We ran r2SCAN+rVV10 on Sb5 cluster adsorbed on monolayer WS2 (lowest form found, unreacted with the surface) (remark: this method missed its lab check) and found that its cluster binding energy per atom vs. separated adatoms on the surface (positive = bound) is 2.03 eV, its reaction energy for cluster(N) → cluster(N−1) + isolated adatom, all adsorbed is 1.45 eV, its binding energy per atom relative to free atoms (positive = bound) is 2.26 eV and its energy required to break up into separate 3- and 2-atom clusters on the surface is 2.39 eV.
We ran rev-vdW-DF2 on Nb_6 on 2D hexagonal BN (monolayer) (lowest form found, unreacted with the surface) (remark: the same calculation in r2SCAN+rVV10 missed its lab check) and found that its cluster binding energy per atom vs. separated adatoms on the surface (positive = bound) is 3.66 eV, its reaction energy for cluster(N) → cluster(N−1) + isolated adatom, all adsorbed is 4.45 eV, its per-atom energy with the bulk metal as zero is 2.63 eV, its energy required to break up into separate 4- and 2-atom clusters on the surface is 4.71 eV and its energy required to break up into separate 3- and 3-atom clusters on the surface is 2.99 eV.
We ran DFT (PBEsol) on a 6-atom silver cluster on the bare (001) face of β-Mo2N (lowest form found, unreacted with the surface) (remark: the same calculation in r2SCAN+rVV10 missed its lab check) and found that its cluster binding energy per atom vs. separated adatoms on the surface (positive = bound) is 0.04 eV, its reaction energy for cluster(N) → cluster(N−1) + isolated adatom, all adsorbed is -0.43 eV, its per-atom energy with the bulk metal as zero is 0.15 eV, its binding energy per atom relative to free atoms (positive = bound) is 2.94 eV and its energy required to break up into separate 3- and 3-atom clusters on the surface is 0.74 eV.
When cluster of 4 Bi atoms on Mo(110) (lowest form found, unreacted with the surface) is calculated with DFT (PBEsol) (remark: the same calculation in r2SCAN+rVV10 missed its lab check; a much lower form may have been missed), the cluster binding energy per atom vs. separated adatoms on the surface (positive = bound) is -0.11 eV, the reaction energy for cluster(N) → cluster(N−1) + isolated adatom, all adsorbed is -0.19 eV, the binding energy per atom relative to free atoms (positive = bound) is 4.53 eV and the energy required to break up into separate 2- and 2-atom clusters on the surface is -0.26 eV.
When a 1T-PtSe2-monolayer-supported Ta2 cluster (lowest form found, including any reaction with the surface) is calculated with rev-vdW-DF2 (remark: the same calculation in r2SCAN+rVV10 missed its lab check; an atom lies within the surface; it reacts with the surface, and a lower structure may well be missing), the cluster binding energy per atom vs. separated adatoms on the surface (positive = bound) is 0.46 eV, the per-atom energy with the bulk metal as zero is 0.36 eV and the binding energy per atom relative to free atoms (positive = bound) is 7.90 eV.
When a cluster of 6 Rh atoms on the bare (010) surface of α-MoO3 (lowest form found, unreacted with the surface) is calculated with HSE06+D3(BJ)//r2SCAN+rVV10 (remark: the same calculation in r2SCAN+rVV10 missed its lab check; an atom lies within the surface; the program warned about an electronic state), the cluster binding energy per atom vs. separated adatoms on the surface (positive = bound) is 0.25 eV, the binding energy per atom relative to free atoms (positive = bound) is 3.15 eV and the energy required to break up into separate 4- and 2-atom clusters on the surface is 0.22 eV.
We ran HSE06+D3(BJ)//r2SCAN+rVV10 on a 4-atom Rh cluster on α-cristobalite SiO2(101) with 4.9 single silanols per nm² (lowest form found, unreacted with the surface) (remark: the same calculation in r2SCAN+rVV10 missed its lab check; may include a change of the surface itself; rests on an intact structure that is metastable against reacting with the surface) and found that its cluster binding energy per atom vs. separated adatoms on the surface (positive = bound) is 1.25 eV, its binding energy per atom relative to free atoms (positive = bound) is 2.23 eV and its energy required to break up into separate 2- and 2-atom clusters on the surface is 2.93 eV.
We ran RPBE on cluster of 3 Mo atoms on Rh(111) (lowest form found, unreacted with the surface) (remark: the same calculation in r2SCAN+rVV10 missed its lab check) and found that its cluster binding energy per atom vs. separated adatoms on the surface (positive = bound) is 0.31 eV, its reaction energy for cluster(N) → cluster(N−1) + isolated adatom, all adsorbed is 0.92 eV, its per-atom energy with the bulk metal as zero is 1.01 eV and its binding energy per atom relative to free atoms (positive = bound) is 4.64 eV.
When the GaN(10-10)-supported Ta_4 cluster (bare support) (lowest form found, unreacted with the surface) is calculated with r2SCAN+rVV10 (remark: this method missed its lab check; rests on an intact structure that is metastable against reacting with the surface; the flat form isn't level), the cluster binding energy per atom vs. separated adatoms on the surface (positive = bound) is 0.37 eV, the reaction energy for cluster(N) → cluster(N−1) + isolated adatom, all adsorbed is 1.24 eV, the per-atom energy with the bulk metal as zero is 1.82 eV, the binding energy per atom relative to free atoms (positive = bound) is 6.49 eV and the energy required to break up into separate 2- and 2-atom clusters on the surface is 2.56 eV.
When the TiN(100)-supported Mo_3 cluster (bare support) (lowest form found, unreacted with the surface) is calculated with r2SCAN+rVV10 (remark: this method missed its lab check), the cluster binding energy per atom vs. separated adatoms on the surface (positive = bound) is 1.46 eV, the reaction energy for cluster(N) → cluster(N−1) + isolated adatom, all adsorbed is 2.08 eV, the per-atom energy with the bulk metal as zero is 2.54 eV and the binding energy per atom relative to free atoms (positive = bound) is 3.45 eV.
When cluster of 5 Ag atoms on Cu(111) (lowest form found, unreacted with the surface) is calculated with r2SCAN+rVV10 (remark: this method missed its lab check), the cluster binding energy per atom vs. separated adatoms on the surface (positive = bound) is 0.18 eV, the reaction energy for cluster(N) → cluster(N−1) + isolated adatom, all adsorbed is 0.35 eV, the per-atom energy with the bulk metal as zero is 0.26 eV, the binding energy per atom relative to free atoms (positive = bound) is 2.91 eV and the energy required to break up into separate 3- and 2-atom clusters on the surface is 0.52 eV.
We ran r2SCAN+rVV10 on cluster of 4 Cu atoms on Ir(111) (lowest form found, unreacted with the surface) (remark: this method missed its lab check) and found that its cluster binding energy per atom vs. separated adatoms on the surface (positive = bound) is 0.23 eV, its reaction energy for cluster(N) → cluster(N−1) + isolated adatom, all adsorbed is 0.33 eV, its per-atom energy with the bulk metal as zero is 0.25 eV, its binding energy per atom relative to free atoms (positive = bound) is 3.89 eV and its energy required to break up into separate 2- and 2-atom clusters on the surface is 0.61 eV.